DFT results

compound & system & theory & remark & result \\
\hline
gaseous CuO2⁺ & quintet, rearranged, cation of: copper dioxide & ωB97X-D3(BJ) & - & Hirshfeld charge on the Cu atom 0.86 e; least positive Hirshfeld charge on one O atom -0.03 e; most positive Hirshfeld charge on one O atom 0.17 e; Hirshfeld spin population on the Cu atom 1.96; lowest Hirshfeld spin population on one O atom 0.92; highest Hirshfeld spin population on one O atom 1.13 \\
gaseous CuH(hfac) & name: (hexafluoroacetylacetonato)hydridocopper & ωB97X-D3(BJ) & - & Hirshfeld charge on the Cu atom 0.56 e; Hirshfeld charge on the lone H on the central Cu -0.17 e; Hirshfeld charge on the hexafluoroacetylacetonato ligand -0.39 e; Hirshfeld spin population on the Cu atom 0.73; Hirshfeld spin population on the lone H on the central Cu 0.17; Hirshfeld spin population on the hexafluoroacetylacetonato ligand 0.10 \\
gaseous CuS & name: copper monosulfide & ωB97X-D3(BJ) & - & Hirshfeld charge on the Cu atom 0.36 e; Hirshfeld charge on the S atom -0.36 e; Hirshfeld spin population on the Cu atom 0.09; Hirshfeld spin population on the S atom 0.91 \\
gaseous Cu(OAc)⁻ & doublet, rearranged, anion of: (acetato)copper & ωB97X-D3(BJ) & - & Hirshfeld charge on the Cu atom -0.26 e; Hirshfeld spin population on the Cu atom 0.92 \\
gaseous CuMe⁻ & doublet, anion of: methylcopper & ωB97X-D3(BJ) & - & Hirshfeld charge on the Cu atom -0.48 e; Hirshfeld charge on the methyl ligand -0.51 e; Hirshfeld spin population on the Cu atom 0.87; Hirshfeld spin population on the methyl ligand 0.13 \\
gaseous CuCp(NMe3)⁻ & doublet, in loosely held pieces, anion of: (cyclopentadienyl)(trimethylamine)copper & ωB97X-D3(BJ) & the ion is at best metastable & Hirshfeld charge on the Cu atom -0.21 e; Hirshfeld spin population on the Cu atom 0.89 \\
gaseous CuCp(C2Me2)⁺ & doublet, cation of: (2-butyne)(cyclopentadienyl)copper & ωB97X-D3(BJ) & - & Hirshfeld charge on the Cu atom 0.52 e; Hirshfeld charge on the cyclopentadienyl ligand 0.23 e; Hirshfeld charge on the 2-butyne ligand 0.25 e; Hirshfeld spin population on the Cu atom 0.25; Hirshfeld spin population on the cyclopentadienyl ligand 0.72; Hirshfeld spin population on the 2-butyne ligand 0.04 \\
gaseous CuCp(PMe3) & name: (cyclopentadienyl)(trimethylphosphine)copper & ωB97X-D3(BJ) & - & Hirshfeld charge on the Cu atom 0.28 e; Hirshfeld charge on the cyclopentadienyl ligand -0.45 e; Hirshfeld charge on the trimethylphosphine ligand 0.17 e \\
gaseous CuI2 & name: copper diiodide & ωB97X-D3(BJ) & - & Hirshfeld charge on the Cu atom 0.33 e; Hirshfeld charge on each I atom -0.16 e; Hirshfeld spin population on the Cu atom 0.33; Hirshfeld spin population on each I atom 0.34 \\
gaseous Cu(acac)(CNMe)⁺ & doublet, cation of: (acetylacetonato)(methyl isocyanide)copper & ωB97X-D3(BJ) & - & Hirshfeld charge on the Cu atom 0.69 e; Hirshfeld charge on the acetylacetonato ligand -0.02 e; Hirshfeld charge on the methyl isocyanide ligand 0.32 e; Hirshfeld spin population on the Cu atom 0.62; Hirshfeld spin population on the acetylacetonato ligand 0.36; Hirshfeld spin population on the methyl isocyanide ligand 0.02 \\
gaseous CuH(acac)⁺ & singlet, rearranged, cation of: (acetylacetonato)hydridocopper & ωB97X-D3(BJ) & - & Hirshfeld charge on the Cu atom 0.56 e \\